First-principles data

HSE06 on r2SCAN geometries run on InGaZnO4 in a low-density amorphous state at 4.75 g/cm³, O atom (bonded to 1 Ga and 2 Zn; 3.17 Å from the defect) at an O vacancy holding one H (charge -1; as H on metal; the missing O was bonded to 2 In and 1 Zn; nearest metals In at 2.1 Å, In at 2.1 Å, Zn at 2.2 Å, Zn at 2.7 Å and Zn at 3.6 Å) (remark: such values missed their lab check; a learned potential made the glass; metals trap two of the electrons, and in HSE06 such forms are almost never as stable as charge +1) finished: quadrupole coupling C_Q of ¹⁷O = 4.53 MHz